DFT results

Compound  Space group  Case  Functional  Remark  Result
YCu$_{2}$Al  P6$_{3}$/mmc  -  r2SCAN meta-GGA  -  orbital-resolved DOS at E$_{F}$ for Y 4d (eV⁻¹ per Y atom) 1.05; orbital-resolved DOS at E$_{F}$ for Cu 3d (eV⁻¹ per Cu atom) 0.12; orbital-resolved DOS at E$_{F}$ for Al 3p (eV⁻¹ per Al atom) 0.56
MgHg2CdSe4  I-42m  -  r2SCAN+rVV10  -  hole effective mass in the ab plane 0.74 m₀; effective mass of holes in the c direction 0.83 m₀
HfTa$_{2}$Nb  Immm  -  r2SCAN meta-GGA  -  interband ε$_{2}$ at 3 eV 13; interband ε$_{2}$ at 5 eV 16
SrCa2Ag3  P4/mmm  -  r2SCAN meta-GGA  -  bulk modulus 37 GPa
TiTa$_{14}$W  Cmmm  -  r2SCAN meta-GGA  -  net magnetization 0.014 T; spin polarization P at the Fermi energy 3 %
Sc$_{2}$CoSn$_{2}$  C2/m  -  r2SCAN meta-GGA  -  electron occupation of the 5p subshell per tin atom 3.2; occupied Sn 5p band center relative to the Fermi level -2.90 eV
RbCmCl$_{4}$  P$\bar{1}$  -  r2SCAN+rVV10  -  total magnetization 0.00 μB per formula unit
La$_{2}$CoPdC  P4/mmm  -  r2SCAN meta-GGA  metallic, and in good metals electrons carry most of the heat  K/G 2.57; longitudinal wave velocity 4.38 km s⁻¹; transverse wave speed c$_{T}$ 2.22 km s⁻¹; v$_{m}$ 2.49 km s⁻¹; Debye temperature 270 K; lower limit of lattice thermal conductivity 0.65 W m-1 K-1
SrRh$_{2}$Sn$_{4}$  Pnma  -  r2SCAN meta-GGA  -  electron occupation of the 4d subshell per rhodium atom 8.5; occupied Rh 4d band center relative to the Fermi level -2.43 eV; electron occupation of the 5s subshell per tin atom 1.5; occupied Sn 5s band center relative to the Fermi level -7.43 eV; electron occupation of the 5p subshell per tin atom 2.7; occupied Sn 5p band center relative to the Fermi level -3.04 eV
GdMo$_{16}$O$_{44}$  P1  -  r2SCAN+U  -  shear modulus μ 27.9 GPa; tensile modulus 66.5 GPa; Poisson ratio 0.19; crystallographic density D$_{x}$ 4.17 g/cm³; inverse volume compressibility 33.4 GPa; Ranganathan–Ostoja-Starzewski anisotropy index 0.61
Ca$_{6}$RuN$_{5}$  Cmcm  -  r2SCAN meta-GGA  -  b-axis hole effective mass 6.8 m₀; a-axis hole mass m$_{h}$,a 19 m₀
Y$_{8}$As$_{4}$S$_{3}$  C2/m  -  r2SCAN meta-GGA  -  enthalpy of formation -1.88 eV per atom
C$_{14}$H$_{14}$IN$_{3}$  P$\bar{1}$  -  r2SCAN+rVV10 shifted to the HSE06 gap  -  refractive index for 589 nm light polarised at an angle of 15° to the a-axis 1.72; principal refractive index at 589 nm (axis inclined 32° to c) 2.00; refractive index for 589 nm light polarised at an angle of 33° to the b-axis 2.44
Fe$_{4}$Ru$_{8}$Ga$_{3}$Ge  R$\bar{3}$m  -  r2SCAN meta-GGA  -  shear modulus μ 121 GPa; tensile modulus 310 GPa; Poisson ratio 0.28; crystallographic density D$_{x}$ 10.3 g/cm³; inverse volume compressibility 239 GPa; Ranganathan–Ostoja-Starzewski anisotropy index 0.28
K$_{2}$NaSnAs$_{2}$  Ibam  -  r2SCAN+rVV10  -  volume per atom 29.7 A^3/atom
Np$_{2}$OF$_{8}$  Immm  Mössbauer signal from 237Np nuclei  r2SCAN+rVV10  -  chemical isomer shift of neptunium with respect to NpAl$_{2}$ -35 mm/s
Zr2RhPt  Amm2  -  r2SCAN meta-GGA  -  electron occupation of the 4d subshell per zirconium atom 2.9; occupied Zr 4d band center relative to the Fermi level -2.57 eV; electron occupation of the 4d subshell per rhodium atom 8.3; occupied Rh 4d band center relative to the Fermi level -2.80 eV; electron occupation of the 5d subshell per platinum atom 8.9; occupied Pt 5d band center relative to the Fermi level -4.08 eV
Nb$_{4}$Pd$_{4}$Pt$_{3}$  C2/m  -  r2SCAN meta-GGA  -  d$_{NN}$(Pd–Pt) 2.62 angstrom; d$_{NN}$(Nb–Pd) 2.73 angstrom; d$_{NN}$(Nb–Nb) 2.77 angstrom
ZrNb$_{2}$Mo  Immm  -  r2SCAN meta-GGA  -  ω$_{p}$ 5.80 eV; square root of the mean-square Fermi velocity 4.75 ×10⁵ m/s; interconnect figure of merit ρλ 7.47 ×10⁻¹⁶ Ω m²; plasma frequency along the direction where it is lowest 5.17 eV; highest plasma frequency ω$_{p}$ in any direction 6.72 eV; figure of merit ρλ along the optimal transport axis 5.29 ×10⁻¹⁶ Ω m²
V$_{4}$O$_{7}$F$_{5}$  P1  -  HSE06 hybrid DFT  -  largest unsigned sphere-projected magnetic moment among vanadium sites 0.68 μ_B; largest unsigned sphere-projected magnetic moment among oxygen sites 0.11 μ_B
La$_{8}$RhIr$_{3}$Au$_{3}$  R$\bar{3}$m  -  r2SCAN meta-GGA  -  orbital-resolved DOS at E$_{F}$ for La 5d (eV⁻¹ per La atom) 0.50; orbital-resolved DOS at E$_{F}$ for La 4f (eV⁻¹ per La atom) 0.055; orbital-resolved DOS at E$_{F}$ for Rh 4d (eV⁻¹ per Rh atom) 0.076; orbital-resolved DOS at E$_{F}$ for Ir 5d (eV⁻¹ per Ir atom) 0.082; orbital-resolved DOS at E$_{F}$ for Au 5d (eV⁻¹ per Au atom) 0.022
Ce$_{2}$Cl$_{5}$F$_{2}$  Cmmm  -  r2SCAN+U  -  d$_{NN}$(Ce–F) 2.25 angstrom; d$_{NN}$(Ce–Cl) 2.77 angstrom
Ba2PdPtZn6  Fm-3m  -  r2SCAN meta-GGA  -  interband ε$_{2}$ at 3 eV 13; interband ε$_{2}$ at 5 eV 5.9
Tl2CeNp2S6  C2/m  -  r2SCAN+rVV10  -  CBM effective mass 1.40 m₀
V$_{12}$Ga$_{3}$Sn  Pmmm  -  r2SCAN meta-GGA  -  net spin moment 0.00 Bohr magnetons per atom
Fe$_{3}$CoAl$_{4}$  P4/mmm  -  r2SCAN meta-GGA  -  volume per atom 12.2 A^3/atom
Ti$_{2}$NbZnN  P4/mmm  -  r2SCAN meta-GGA  -  bulk modulus 186 GPa
LiCu$_{2}$Sn  P6$_{3}$/mmc  -  r2SCAN meta-GGA  -  ρ × λ (worst axis) 13.9 ×10⁻¹⁶ Ω m²
HfZrTi  P$\bar{6}$m2  -  r2SCAN meta-GGA  -  Zr quadrupolar coupling magnitude 15.5 MHz; maximum zirconium nuclear quadrupole resonance (NQR) frequency 4.65 MHz; principal EFG component V$_{zz}$ at the Ti site -0.65 ×10²¹ V/m²; η$_{Q}$(Ti) 0.00; Ti quadrupolar coupling magnitude 3.90 MHz; maximum titanium nuclear quadrupole resonance (NQR) frequency 0.835 MHz
B20 PtGa  -  -  r2SCAN meta-GGA  -  orbital-resolved DOS at E$_{F}$ for Pt 5d (eV⁻¹ per Pt atom) 0.18; orbital-resolved DOS at E$_{F}$ for Ga 4s (eV⁻¹ per Ga atom) 0.043; orbital-resolved DOS at E$_{F}$ for Ga 4p (eV⁻¹ per Ga atom) 0.17
LaAgSn$_{2}$Se$_{4}$  P2/m  Mössbauer signal from 119Sn nuclei  r2SCAN+rVV10  -  average isomer shift relative to CaSnO$_{3}$ or SnO$_{2}$ 3.91 mm/s
LiMnAlO$_{4}$  Imma  -  r2SCAN+U  -  principal EFG component V$_{zz}$ at the Li site -0.055 ×10²¹ V/m²; η$_{Q}$(Li) 0.69; Li quadrupolar coupling magnitude 0.053 MHz; maximum lithium nuclear quadrupole resonance (NQR) frequency 0.029 MHz; principal EFG component V$_{zz}$ at the Mn site -3.35 ×10²¹ V/m²; η$_{Q}$(Mn) 0.48